DFT results

The reaction O-H* + Si2Cl6 → O-Si(SiCl3)Cl2* + HCl (first ligand exchange; SiCl3 = trichlorosilyl) on hydroxylated HfO$_2$ (monoclinic) (001), 7.6 bridging OH/nm^2 (A = 1.06 nm² per surface cell) was studied in r²SCAN+rVV10, where its change in activation energy on including ZPE, with the adsorbed state as the initial state equals -0.02 eV, its ZPE correction to the transition state energy, referenced to the separated reactants equals 0.02 eV and its ZPE correction to the adsorption energy of the unreacted adsorbed state equals 0.04 eV.
The Shockley partial of 90° character in aluminum antimonide (#216) (Burgers vector 1/6⟨112⟩, line along ⟨110⟩, glide plane (111), core structure: glide set, with the single-period reconstruction, dipole array with cores 21 Å apart) was studied in DFT-r2SCAN (remark: not checked against measurements), where its min. ΔV$_{Voronoi}$/V$_{bulk}$, Al core equals -5.5 % and its max[(V$_{Voronoi}$ − V$_{bulk}$)/V$_{bulk}$] over atoms at the Al core equals 5.7 %.